{"formula": "cubic TiPtSi", "sg": "#216", "case": "(110) plane strained biaxially by +3%", "xc": "PBEsol on HSE06 bands + SOC", "p-type carrier mobility at room temperature, perpendicular to the plane of applied strain [cm² V⁻¹ s⁻¹]": 246.8}
{"formula": "tetragonal YScIn₂N₄", "sg": "#119", "xc": "PBEsol on HSE06 bands + SOC", "p-type carrier mobility at room temperature, perpendicular to the plane of applied strain [cm² V⁻¹ s⁻¹]": 14.75}
{"formula": "B4N3P", "sg": "Cm", "case": "-0.5% biaxial strain in the (001) plane", "xc": "PBEsol on HSE06 bands + SOC", "remark": "doubtful", "p-type carrier mobility at room temperature, perpendicular to the plane of applied strain [cm² V⁻¹ s⁻¹]": 246.1}
{"formula": "2H-Si₀.₅Ge₀.₅", "xc": "PBEsol on HSE06 bands + SOC", "p-type carrier mobility at room temperature, perpendicular to the plane of applied strain [cm² V⁻¹ s⁻¹]": 2269}